ZnInGaO₄ (space group R3m), Mn incorporated on the Ga sublattice (Mn_Ga), ordered supercell, charge state 0, 4 unpaired spins, 1E+20 defects/cc, isotropic average by PBEsol (partly with r2SCAN force constants) + T-matrix and Boltzmann transport (remark: the same calculation in r2SCAN missed its lab check; leaves out scattering by the defect's spin or reorientation; the real, disordered material conducts heat much less well) → lattice thermal conductivity at 300 K (with only the defect's mass change) 22.7 W/(m K), lattice thermal conductivity at 300 K (with only the defect's force-constant change) 21.8 W/(m K)
bare Cu(111) slab, C atom (in C3NiO3; bonded to O and Ni; one of 3 alike) of the adsorbed product of the step Ni(CO)4 → Ni(CO)3* + CO*, areal coverage of 1.14 per square nanometer by r2SCAN ΔSCF on r2SCAN+rVV10 geometries (remark: not checked against measurements; the product may have lower forms) → core-level C 1s binding-energy shift (relative to C bonded to O and Ni in gaseous Ni(CO)4, after adding the adsorbate-free surface's work function) -3.06 eV, initial-state part of the C 1s shift (relative to C bonded to O and Ni in gaseous Ni(CO)4, after adding the adsorbate-free surface's work function) -0.06 eV, final-state (screening) part of the C 1s shift (relative to C bonded to O and Ni in gaseous Ni(CO)4, after adding the adsorbate-free surface's work function) -3.00 eV
alpha-Al₂O₃, O vacancy next to La incorporated on the Al sublattice (V_O–La_Al), spin magnetic moments of 1 and 0 μB in charge states +1 and 0, respectively by DD-r2SCAN (remark: such values missed their lab check) → emission width at 0 K (electron capture at charge +1) 0.71 eV, emission width at 0 K (hole capture at charge 0) 0.73 eV
non-crystalline In–Ga–Zn oxide with [In]:[Ga]:[Zn] = 1:2:1, Ga atom (bonded to 4 O; 2.73 Å from the defect) at interstitial H (charge +1; as a hydroxyl; nearest metals Ga at 2.4 Å, Zn at 2.6 Å, Ga at 2.7 Å, Ga at 3.3 Å and In at 3.4 Å) by DFT-r2SCAN (remark: not checked against measurements; a learned potential made the glass; without the cell's charged background, about 0.2 eV higher per unit of positive charge; with the core hole its sign may differ) → initial-state Ga 1s binding-energy shift (relative to its element's mean in the defect-free film) 0.09 eV, initial-state Ga 1s binding-energy shift (relative to the same atom without the defect) 0.17 eV
W₂N (space group I4₁/amd), free-standing 0.93 nm diameter [100] nanowire, 24 atoms/cell, cell formula W₁₆N₈ by RPBE on rescaled r2SCAN geometries → density of states at the Fermi level 0.490 states/(eV atom)
4H-SiC (space group P63mc), As on Si's site next to P on C's site, on the hexagonal site of C and the quasi-cubic site of Si, net spin 0 μB at charge +2 and 1 μB at charge +1, in a metastable form at charge +2 by DFT-r2SCAN (remark: the same atoms are lower as another defect; one charge is never the lowest (negative U); the pair isn't bound at some charges; from an extrapolated curve; such values missed their lab check) → relaxation energy (charge +1, from the geometry of charge +2) 0.49 eV, Huang Rhys factor (charge +1, from the geometry of charge +2) 15
gas-phase dissociation Cu(allyl)2⁻ (rearranged) → Cu(allyl)⁻ + allyl by ωB97M-V//ωB97X-D3(BJ) (remark: not checked against measurements) → dissociation energy at 0 K 2.78 eV
InAs (space group F-43m) doped with 5.6×10²⁰ cm⁻³ Mn occupying 3.12% of the In sublattice, periodically repeated neutral impurity, at the pure host's r2SCAN+rVV10 lattice constants, SOC not included by LAK on r2SCAN geometries (remark: not checked against measurements) → mean energy of the minority-spin Mn d level in the conduction band (above the valence band edge) 2.25 eV, bottom of the minority-spin Mn d level in the conduction band (above the valence band edge) 1.97 eV, top of the minority-spin Mn d level in the conduction band (above the valence band edge) 3.07 eV, filling of the minority-spin Mn d level in the conduction band 0.0 %, share on Mn of the minority-spin Mn d level in the conduction band 45 %
cubic Y₂O₃, Zr incorporated on the Y sublattice next to F incorporated on the O sublattice (Zr_Y–F_O), net charge 0, at the Y lattice position having 6 O atoms 2.25 to 2.33 Å away by DFT-r2SCAN (remark: such values missed their lab check) → initial-state O 1s binding-energy shift from the perfect crystal (one atom 3.5 Å from the defect's centre) 0.11 eV, initial-state O 1s binding-energy shift from the perfect crystal (mean over 2 atoms 3.7 Å from the defect's centre) 0.14 eV, initial-state O 1s binding-energy shift from the perfect crystal (one atom 4.5 Å from the defect's centre) 0.07 eV, initial-state O 1s binding-energy shift from the perfect crystal (one atom 4.7 Å from the defect's centre) 0.03 eV, initial-state O 1s binding-energy shift from the perfect crystal (one atom 4.9 Å from the defect's centre) 0.20 eV, initial-state O 1s binding-energy shift from the perfect crystal (one atom 5.5 Å from the defect's centre) -0.21 eV
wurtzite GaN doped with 8.33% In on the cation sites, biaxially strained (-2%) (0001) film, single Ga₄₄In₄N₄₈ SQS, coherent polarization reversal through the layered hexagonal phase by DFT (LDA) (remark: the same calculation in r2SCAN+rVV10 missed its lab check; real films switch at far lower fields) → intrinsic coercive field from the path's steepest slope (forward) 55.7 MV/cm, intrinsic coercive field from the path's steepest slope (backward) 55.2 MV/cm
rutile SnO₂, Ga incorporated on the Sn sublattice next to Ga incorporated on the Sn sublattice (Ga_Sn–Ga_Sn), minimum-energy configuration at every charge state by DFT-HSE06 (remark: the supercell may bias an open shell's anisotropy; not checked against measurements) → lowest principal value of the elastic dipole (positive if it expands the crystal) (charge -1, Fermi level at the valence band top) -14.5 eV, middle principal value of the elastic dipole (positive if it expands the crystal) (charge -1, Fermi level at the valence band top) -13.1 eV, highest principal value of the elastic dipole (positive if it expands the crystal) (charge -1, Fermi level at the valence band top) -2.9 eV
Al diffusion along the coincidence interface of Rh(111) with Al-terminated α-Al2O3(0001), periodic interface cell with 3:1 surface cells, 30° between the lattices, Al₂O₃ strain -2.2% × -2.2% by DFT-PBEsol (remark: the same calculation in r2SCAN missed its lab check; an idealized interface; the cell's two interfaces act on each other across the thin layer) → energy of the substitutional Al above the most stable state of Al there 0.00 eV, energy of the pair of substitutional Al and a vacancy on Rh sites above the most stable state of Al there 0.42 eV, energy of the Al interstitial or interstitialcy above the most stable state of Al there 0.57 eV
baddeleyite-type HfO₂, Y incorporated on the Hf sublattice next to F incorporated on the O sublattice (Y_Hf–F_O), charge +1, spin 1/2, on the O site with 3 Hf at a mean 2.08 Å, about C1 symmetry, nucleus: Y with 6 O at 2.15 to 2.40 Å and 1 F at 2.23 Å, part of the defect, 2.4 Å from the atom with the most spin by r2SCAN on HSE06 geometries (remark: the isotropic part lacks core polarization) → isotropic ⁸⁹Y hyperfine coupling a 1.32 MHz, axial ⁸⁹Y hyperfine coupling b (A∥ = a + 2b) -0.91 MHz
Br-covered GaAs(110) at a coverage of 8.9 Br atoms/nm², starting from the clean surface, 1.35 nm² slab cell by r2SCAN+rVV10 (remark: a rebuilt layer, which a real surface needn't reach) → mean Bader charge before the modification (surface Ga bonded to 1 Br of the added atoms) 0.72 e, mean Bader charge after the modification (surface Ga bonded to 1 Br of the added atoms) 0.82 e, mean length of the intact back bonds to As before the modification (surface Ga bonded to 1 Br of the added atoms) 2.454 Å, mean length of the intact back bonds to As after the modification (surface Ga bonded to 1 Br of the added atoms) 2.434 Å
OH-terminated α-cristobalite SiO₂(101) bearing 4.9 single Si–OH groups per square nanometer, V atom (in ClH2NOV; bonded to O, N and Cl, and to O of the surface) of the adsorbed product of the step O-VOCl2* + NH3 → O-VOCl(NH2)* + HCl (earlier: VOCl3 binds at O-H and loses Cl as HCl), areal coverage of 0.61 per square nanometer by HSE06 ΔSCF on r2SCAN+rVV10 geometries (remark: its lab check passed, but had no case like this; its calibration, in a metal, may not carry over; the product may have lower forms; less sure, as electrons probably drifted into a level that the hole pulls down; less sure for a transition metal in a compound) → core-level V 2p3/2 binding energy (from the vacuum level of the adsorbate-free surface, calibrated to one measured line) 523.31 eV
W (space group Im3̄m), interstitial C at the ⟨100⟩ edge dislocation, dislocation with b = ⟨100⟩ lying along ⟨011⟩ in the (011) slip plane, defect–image distance 8.9 Å along the line by DFT-PBEsol → distance from C to its nearest atom (in the bulk) 1.94 Å, Löwdin charge of C (in the bulk) -0.69 e
non-crystalline In–Ga–Zn oxide with [In]:[Ga]:[Zn] = 1:3:2, O atom (bonded to 1 In, 1 Ga and 1 Zn; 2.86 Å from the defect) at an O vacancy (charge 0; the missing O was bonded to 2 Ga and 1 Zn; nearest metals Ga at 1.5 Å, Ga at 1.6 Å, Zn at 1.9 Å, Ga at 3.5 Å and Zn at 3.5 Å) by LAK on r2SCAN geometries (remark: such values missed their lab check; a learned potential made the glass) → quadrupole coupling C_Q of ¹⁷O -2.98 MHz
reaction RhCl(CO)2* → RhCl(CO)* + CO* on Si-terminated MnP-type RhSi(011) (axes b < a < c) precovered with 7.6 Cl per nm², slab cell with a surface area of 1.58 nm² by RPBE//rev-vdW-DF2 (remark: the layer rearranges into a higher form than its reference, and a lower one may exist; an adsorbed state may be short-lived; the reactant is unbound in this method, so this means little) → activation barrier from the adsorbed reactant 0.38 eV
β-Si₃N₄(0001) (NH₂: 6.0 nm⁻², NH: 6.0 nm⁻²), band of the free N-H stretch of hydrogen-bonded NH2 bonded to Hf and Si (the higher in wavenumber of 2 such; one mode per cell) at the reacting site after the step N-HfCl(NH2)2* + NH3 → N-Hf(NH2)3* + HCl (earlier: HfCl4 binds at N-H and loses Cl as HCl, then NH3 replaces the grafted group's Cl with NH2, releasing HCl (twice)), 1.5 nm² per periodic cell by rev-vdW-DF2 (remark: the product may have lower forms) → mean length of the stretching bonds 1.021 Å
adsorbate-free Ru(0001), one impact of a neutral 25 eV F atom, incidence along the surface normal, impact parameter 0.77 Å with respect to first-layer Ru and 1.30 Å with respect to Ru at 2.0 Å depth, surface temperature 0 K, depth counted downward from the top host atom by r2SCAN molecular dynamics (remark: one trajectory, not a mean) → depth of the projectile (at 28.3 fs) -1.17 Å, depth of the projectile (at 33 fs) -1.50 Å, depth of the projectile (at 37.6 fs) -1.85 Å, depth of the projectile (at 46.8 fs) -2.51 Å, depth of the projectile (at 51.6 fs) -2.81 Å
Co (space group Fm3̄m), C-O pair (interstitial C and interstitial O), supercell of 108 sites, pair distance 3.70 Å, 1 shared host neighbour, C with 6 and O with 6 neighbouring Co by RPBE on rescaled r2SCAN geometries (remark: not checked against measurements) → binding energy (positive if they attract) -0.054 eV
BN (space group F4̄3m), As incorporated on the B sublattice (As_B), net charge +2 e by PBEsol (partly with r2SCAN force constants) + T-matrix (remark: not checked against measurements; the defect's scattering is probably a little low; a charged defect's resonance can depend on the cell's size; from a small supercell, whose images affect the defect strongly) → lowest resonant phonon-scattering frequency (sharp or broad, from the scattering phase shifts) 7.9 THz
bilayer WSSe along the AbA BcB → AbA CaC sliding path (bottom layer S-W-Se, top layer Se-W-S, read upward), compressed along the stacking direction at 2 GPa, stacking written bottom first, anions in caps by rev-vdW-DF2 (remark: not checked against measurements; sensitive to the choice of valence shells) → energy of a shear domain wall (Frenkel-Kontorova model) 1.248 eV/nm, energy of a tensile domain wall (Frenkel-Kontorova model) 1.964 eV/nm, width of a tensile domain wall (Frenkel-Kontorova model) 5.07 nm
aqueous cleavage of the Si-C bond of SiH-CH2 at a corner of the cage Si4(CH2)6, whose other corners bear H (a cluster model of SiC) by F⁻, 3 additional explicit water molecules, 1 M etchant, associative mechanism by ωB97M-V/C-PCM//B3LYP-D4 (remark: this method missed its lab check) → Gibbs energy of the reactant complex relative to the separated reactants (25 °C) 45.9 kJ/mol, Gibbs energy of the first transition state relative to the separated reactants (Si-F forms, 25 °C) 126.3 kJ/mol, Gibbs energy of the intermediate relative to the separated reactants (adduct, 25 °C) 116.1 kJ/mol, Gibbs energy of the product complex relative to the separated reactants (25 °C) 31.4 kJ/mol
bilayer of α-In2Se3-type Al2Se3 (fourfold side up) on α-In2Se3-type Al2Se3 (fourfold side down) in AbBcA BcAaB stacking, stacking written from the bottom layer up, anion sites capitalized by optB86b-vdW (remark: not checked against measurements) → interlayer shear mode of rigid layers 14.9 cm-1, interlayer breathing mode of rigid layers 26.2 cm-1
Ni (space group Fm-3m), open step along [11-2] on the (111) surface, unreconstructed, one layer high, from the vicinal (243) surface with terraces 7.3 Å wide, for the Ni atom with 11 neighbours within 2.94 Å by DFT-PBEsol → outward displacement from the bulk site (normal to the vicinal surface) 0.04 Å, mean change in its bond lengths from the bulk -0.2 %, centre of its occupied d states (relative to the Fermi level) -2.01 eV, atomic magnetic moment 0.64 μB
clean (101̄0) surface of wurtzite ZnO, surface Zn atom (bonded to 3 O, and to N of the adsorbate; level with the adsorbate-free surface's top heavy atom; one of 2 alike) beside the adsorbed product of the step ZrCp(NMe2)3 → Zr(C5H5)(NMe2)2* + NMe2*, areal coverage of 0.75 per square nanometer by PBEsol ΔSCF on r2SCAN+rVV10 geometries (remark: its lab check passed, but had no case like this; its calibration, in a metal, may not carry over; the product may have lower forms) → core-level Zn 2p3/2 binding energy (from the vacuum level of the adsorbate-free surface, calibrated to one measured line) 1026.62 eV
AlCl-covered Al-terminated Ni₂Al₃(101̄1), slab cell with a surface area of 1.21 nm² by r2SCAN+rVV10//rev-vdW-DF2 (remark: not checked against measurements) → mean adsorption energy per adsorbate (negative if bound) (0.8 per nm²) -2.60 eV, mean adsorption energy per adsorbate (negative if bound) (5.8 per nm²) -2.54 eV, mean adsorption energy per adsorbate (negative if bound) (8.3 per nm²) -2.42 eV, mean adsorption energy per adsorbate (negative if bound) (9.9 per nm²) -2.32 eV
O₂ adsorbed on the Rh(211) surface with 1.7 preadsorbed acetylacetonate ligands per nm², 1.78 nm² cell, acac: acetylacetonate by rev-vdW-DF2 (remark: this method missed its lab check on clean surfaces; an adsorbed state may be short-lived) → adsorption energy (negative if bound) -2.26 eV
C (space group Fd-3m), Re on C's site, charge +1, 2 unpaired electrons, no free-carrier scattering by PBEsol (partly with r2SCAN force constants) + T-matrix and Boltzmann transport (remark: the same calculation in r2SCAN missed its lab check on dopants that give free carriers; leaves out scattering by the defect's spin or reorientation; from a small supercell, whose images affect the defect strongly) → threshold defect concentration (lowering the lattice thermal conductivity at 300 K by 10%) 1.2e+18 cm⁻³, threshold defect concentration (lowering the lattice thermal conductivity at 300 K by 50%) 1.5e+19 cm⁻³
CHOH* dissociation to HCO* + H* on the RuAl(110) surface exposing both Al and Ru by RPBE//rev-vdW-DF2 (remark: further bonds break past the saddle) → activation barrier from the adsorbed reactant 0.56 eV
bare Al(111), band of the skeletal bend at C bonded to Mo and O (mixed with the skeletal bend at Mo bonded to three Al and five C; the highest in wavenumber of 4 such; 3 modes per cell) at the reacting site after the step Mo(CO)6 → Mo(CO)5* + CO*, 1.1 nm² cell by r2SCAN+rVV10 (remark: not checked against measurements; the product may have lower forms) → infrared intensity (per cell, field normal to the surface) 77 km/mol